DFT results

formula & symmetry & theory & net moment [μB per atom] \\
\hline
ordered Cs0.5K0.5MnP & #129 & r2SCAN & 0.0 \\
TlGaSe2 & #140 & r2SCAN & 0.0 \\